Simulation summary

When a surface Zn atom (bonded to 3 O, and to O of the adsorbate; 1.3 Å below the adsorbate-free surface's top heavy atom) beside the adsorbed product of the step O-H* + Sn(OMe)4 → O-Sn(OMe)3* + MeOH on (0001) face of wurtzite-structure ZnO after hydroxylation, carrying 5.6 OH bridges per nm² (surface coverage 0.92 nm⁻²) is calculated with r²SCAN on r²SCAN+rVV10 geometries (remark: the slab has an unscreened polarization field; the product may have lower forms), the initial-state Bader charge of Zn (no core hole) is 1.30 e and the atoms-in-molecules (AIM) charge on Zn with the core vacancy present and its charge counted is 1.88 e.